LAK on r2SCAN geometries run on amorphous phase of In-Ga-Zn-O with 2:3:1 cation stoichiometry, O atom (bonded to 2 In and 1 Ga at 1.83 to 2.15 Å), melt-quench model no. 5, without defects (remark: such values missed their lab check; a learned potential made the glass) finished: quadrupole coupling C_Q of ¹⁷O = 5.81 MHz
LAK on r2SCAN geometries run on amorphous phase of In-Ga-Zn-O with 3:1:1 cation stoichiometry, O atom (bonded to 3 In and 1 Ga; 3.66 Å from the defect) (the higher in coupling of 2 such) at an O vacancy (charge +2; the missing O was bonded to 4 In; nearest metals In at 2.2 Å, In at 2.6 Å, In at 2.7 Å, In at 3.1 Å and In at 3.6 Å) (remark: such values missed their lab check; a learned potential made the glass) finished: quadrupole coupling C_Q of ¹⁷O = 2.21 MHz
HSE06 on r2SCAN geometries run on a-InZnO (In:Zn = 1:5), O atom (bonded to 1 In and 3 Zn; 2.94 Å from the defect) at an O vacancy holding two H (charge 0; as two H on metals; the missing O was bonded to 4 Zn; nearest metals Zn at 1.7 Å, Zn at 2.0 Å, Zn at 2.1 Å, Zn at 2.6 Å and In at 3.1 Å) (remark: such values missed their lab check; a learned potential made the glass) finished: quadrupole coupling C_Q of ¹⁷O = -1.96 MHz
HSE06 on r2SCAN geometries run on a-InGaO (In:Ga = 3:1), O atom (bonded to 1 In and 2 Ga; 3.34 Å from the defect) at interstitial H (charge -1; as H on metal; nearest metals Ga at 1.6 Å, Ga at 2.9 Å, In at 2.9 Å, In at 3.0 Å and Ga at 3.2 Å) (remark: such values missed their lab check; a learned potential made the glass; usually not the lowest form at this charge) finished: quadrupole coupling C_Q of ¹⁷O = 4.81 MHz
DFT-r2SCAN run on a-GaZnO (Ga:Zn = 2:1), O atom (bonded to 3 Ga; 3.17 Å from the defect) at an O vacancy (charge 0; the missing O was bonded to 2 Ga and 1 Zn; nearest metals Ga at 1.5 Å, Ga at 1.5 Å, Zn at 2.3 Å, Ga at 2.9 Å and Ga at 3.3 Å) (remark: such values missed their lab check; a learned potential made the glass; the sign means little, as η is near 1) finished: quadrupole coupling C_Q of ¹⁷O = -4.08 MHz, field-gradient asymmetry η = 0.95
DFT-r2SCAN run on amorphous In-Ga oxide (In:Ga = 1:1), O atom (bonded to 1 In and 2 Ga; 2.38 Å from the defect) at interstitial H (charge -1; as H on metal; nearest metals Ga at 1.8 Å, In at 1.9 Å, In at 3.0 Å, In at 3.6 Å and In at 3.7 Å) (remark: such values missed their lab check; a learned potential made the glass; usually not the lowest form at this charge; includes a lasting rearrangement of the glass) finished: quadrupole coupling C_Q of ¹⁷O = 6.54 MHz, field-gradient asymmetry η = 0.31
DFT-r2SCAN run on amorphous phase of In-Ga-Zn-O with 2:1:2 cation stoichiometry, O atom (bonded to 2 In, 1 Ga and 1 Zn; 3.21 Å from the defect) at an O vacancy with one H 2.3 Å away (charge -1; as H on metal; the missing O was bonded to 2 In and 1 Zn; the metals nearest to the vacant site are In at 1.6 Å, In at 1.8 Å, Zn at 2.3 Å, Zn at 2.8 Å and Zn at 3.3 Å) (remark: such values missed their lab check; a learned potential made the glass; metals trap two of the electrons, and in HSE06 such forms are almost never as stable as charge +1) finished: quadrupole coupling C_Q of ¹⁷O = 3.05 MHz, field-gradient asymmetry η = 0.27
HSE06 on r2SCAN geometries run on amorphous In2O3, O atom (bonded to 4 In; 3.07 Å from the defect) at an O vacancy (charge +2; the missing O was bonded to 4 In; nearest metals In at 2.1 Å, In at 2.1 Å, In at 2.6 Å, In at 3.0 Å and In at 3.5 Å) (remark: such values missed their lab check; a learned potential made the glass) finished: quadrupole coupling C_Q of ¹⁷O = 1.99 MHz
LAK on r2SCAN geometries run on amorphous phase of In-Ga-Zn-O with 1:1:2 cation stoichiometry, O atom (bonded to 2 In and 1 Zn; 3.49 Å from the defect) at an O vacancy with one H 3.1 Å away (charge -1; as H on metal; the missing O was bonded to 1 In, 1 Ga and 2 Zn; the metals nearest to the vacant site are In at 1.7 Å, In at 2.1 Å, Zn at 2.2 Å, Ga at 2.7 Å and Zn at 3.2 Å) (remark: such values missed their lab check; a learned potential made the glass; metals trap two of the electrons, and in HSE06 such forms are almost never as stable as charge +1; includes a lasting rearrangement of the glass) finished: quadrupole coupling C_Q of ¹⁷O = 2.65 MHz
LAK on r2SCAN geometries run on a-InGaO (In:Ga = 1:5), O atom (bonded to 3 Ga at 1.83 to 1.90 Å), melt-quench model no. 7, without defects (remark: such values missed their lab check; a learned potential made the glass) finished: quadrupole coupling C_Q of ¹⁷O = 4.85 MHz
DFT-r2SCAN run on a-InGaO (In:Ga = 2:1), O atom (bonded to 1 In and 2 Ga; to 2 In and 2 Ga without the defect; 2.98 Å from the defect) at interstitial H (charge -1; as a hydroxyl; nearest metals In at 2.8 Å, In at 2.9 Å, Ga at 2.9 Å, In at 3.0 Å and In at 3.1 Å) (remark: such values missed their lab check; a learned potential made the glass; metals trap two of the electrons, and in HSE06 such forms are almost never as stable as charge +1; includes a lasting rearrangement of the glass; the sign means little, as η is near 1) finished: quadrupole coupling C_Q of ¹⁷O = -4.11 MHz, field-gradient asymmetry η = 0.98
HSE06 on r2SCAN geometries run on a-InZnO (In:Zn = 5:1), O atom (neighbours In at 2.17 Å (which has 6 O), In at 2.18 Å (4 O), In at 2.21 Å (6 O), In at 2.25 Å (5 O); 2.41 Å from the defect) at an O vacancy (charge 0; the missing O was bonded to 4 In; nearest metals In at 1.9 Å, In at 1.9 Å, In at 2.3 Å, In at 2.4 Å and In at 3.8 Å) (remark: such values missed their lab check; a learned potential made the glass; it may ionize in a larger cell) finished: quadrupole coupling C_Q of ¹⁷O = 1.78 MHz, field-gradient asymmetry η = 0.58
DFT-r2SCAN run on amorphous phase of In-Ga-Zn-O with 1:3:2 cation stoichiometry, O atom (bonded to 1 In and 2 Ga; 3.05 Å from the defect) at interstitial H (charge -1; as a hydroxyl; nearest metals Zn at 2.4 Å, Ga at 2.4 Å, In at 2.7 Å, Zn at 2.8 Å and Zn at 2.8 Å) (remark: such values missed their lab check; a learned potential made the glass; metals trap two of the electrons, and in HSE06 such forms are almost never as stable as charge +1) finished: quadrupole coupling C_Q of ¹⁷O = 4.52 MHz, field-gradient asymmetry η = 0.61
HSE06 on r2SCAN geometries run on amorphous Ga2O3, O atom (bonded to 3 Ga; 2.51 Å from the defect) at interstitial H (charge -1; as H on metal; nearest metals Ga at 1.6 Å, Ga at 1.8 Å, Ga at 2.8 Å, Ga at 2.9 Å and Ga at 3.0 Å) (remark: such values missed their lab check; a learned potential made the glass; usually not the lowest form at this charge) finished: quadrupole coupling C_Q of ¹⁷O = 6.13 MHz
DFT-r2SCAN run on amorphous In-Ga-Zn oxide (In:Ga:Zn = 1:4:1), O atom (bonded to 2 In and 1 Ga; 2.91 Å from the defect) at interstitial H (charge -1; as H on metal; nearest metals Ga at 1.5 Å, Ga at 2.6 Å, Ga at 2.6 Å, In at 2.9 Å and Zn at 3.2 Å) (remark: such values missed their lab check; a learned potential made the glass; usually not the lowest form at this charge; includes a lasting rearrangement of the glass) finished: quadrupole coupling C_Q of ¹⁷O = 5.45 MHz, field-gradient asymmetry η = 0.47
LAK on r2SCAN geometries run on amorphous phase of In-Ga-Zn-O with 5:1:3 cation stoichiometry, O atom (bonded to 2 In, 1 Ga and 1 Zn; 3.59 Å from the defect) at an O vacancy with one H 2.5 Å away (charge -1; as H on metal; the missing O was bonded to 2 In, 1 Ga and 1 Zn; the metals nearest to the vacant site are In at 1.8 Å, In at 1.9 Å, In at 2.7 Å, In at 3.3 Å and Ga at 3.6 Å) (remark: such values missed their lab check; a learned potential made the glass; it may ionize in a larger cell; metals trap two of the electrons, and in HSE06 such forms are almost never as stable as charge +1) finished: quadrupole coupling C_Q of ¹⁷O = 2.30 MHz
HSE06 on r2SCAN geometries run on amorphous InGaZnO4 of low density (5.24 g/cm³), O atom (bonded to 2 Ga and 1 Zn; 3.34 Å from the defect) at an O vacancy holding one H (charge -1; as H on metal; the missing O was bonded to 2 In and 1 Zn; nearest metals In at 1.5 Å, In at 1.8 Å, Zn at 2.1 Å, Ga at 3.3 Å and Zn at 3.5 Å) (remark: such values missed their lab check; a learned potential made the glass; it may ionize in a larger cell; metals trap two of the electrons, and in HSE06 such forms are almost never as stable as charge +1) finished: quadrupole coupling C_Q of ¹⁷O = 5.14 MHz
LAK on r2SCAN geometries run on amorphous phase of In-Ga-Zn-O with 4:1:1 cation stoichiometry, O atom (bonded to 3 In and 1 Zn at 1.97 to 2.31 Å), melt-quench model no. 5, without defects (remark: such values missed their lab check; a learned potential made the glass) finished: quadrupole coupling C_Q of ¹⁷O = -0.87 MHz
DFT-r2SCAN run on a-GaZnO (Ga:Zn = 1:5), O atom (bonded to 3 Zn; 2.91 Å from the defect) at an O vacancy holding one H (charge -1; as H on metal; the missing O was bonded to 4 Zn; nearest metals Zn at 1.6 Å, Zn at 1.8 Å, Zn at 1.8 Å, Zn at 2.5 Å and Zn at 3.4 Å) (remark: such values missed their lab check; a learned potential made the glass; metals trap two of the electrons, and in HSE06 such forms are almost never as stable as charge +1) finished: quadrupole coupling C_Q of ¹⁷O = 4.67 MHz, field-gradient asymmetry η = 0.42
DFT-r2SCAN run on a-GaZnO (Ga:Zn = 1:2), O atom (bonded to 4 Zn; 2.71 Å from the defect) at interstitial H (charge -1; as H on metal; nearest metals Zn at 1.6 Å, Zn at 1.7 Å, Zn at 2.3 Å, Zn at 2.5 Å and Ga at 2.9 Å) (remark: such values missed their lab check; a learned potential made the glass; usually not the lowest form at this charge) finished: quadrupole coupling C_Q of ¹⁷O = -2.69 MHz, field-gradient asymmetry η = 0.39
r2SCAN with semicore states run on a-InZnO (In:Zn = 2:1), O atom (bonded to 2 In and 2 Zn at 1.94 to 2.19 Å), melt-quench model no. 3, without defects (remark: such values missed their lab check; a learned potential made the glass) finished: quadrupole coupling C_Q of ¹⁷O = 1.46 MHz
DFT-r2SCAN run on a-InZnO (In:Zn = 1:1), O atom (bonded to 4 In; 1.70 Å from the defect) at interstitial H (charge +1; as a hydroxyl; nearest metals Zn at 2.2 Å, In at 2.6 Å, In at 2.7 Å, In at 2.7 Å and In at 2.9 Å) (remark: such values missed their lab check; a learned potential made the glass; the sign means little, as η is near 1) finished: quadrupole coupling C_Q of ¹⁷O = 1.47 MHz, field-gradient asymmetry η = 0.92
LAK on r2SCAN geometries run on amorphous In-Ga-Zn oxide (In:Ga:Zn = 1:3:6), O atom (bonded to 4 Zn at 1.93 to 2.04 Å) (the lower in coupling of 2 such), defect-free, quenched sample 6 (remark: such values missed their lab check; a learned potential made the glass) finished: quadrupole coupling C_Q of ¹⁷O = 0.80 MHz
r2SCAN with semicore states run on a-InGaO (In:Ga = 1:2), O atom (bonded to 2 In and 1 Ga at 1.79 to 2.12 Å), melt-quench model no. 3, without defects (remark: such values missed their lab check; a learned potential made the glass; the sign means little, as η is near 1) finished: quadrupole coupling C_Q of ¹⁷O = -4.92 MHz